Q: What does r2SCAN+U give for KCeCu2Cl8 (space group P-1)?
A: The calculated electronic band gap is 0.31 eV.

Task: estimate the DFT-r2SCAN result for HfZrMoPd (space group F-43m).
Answer: calculated electronic band gap 0.00 eV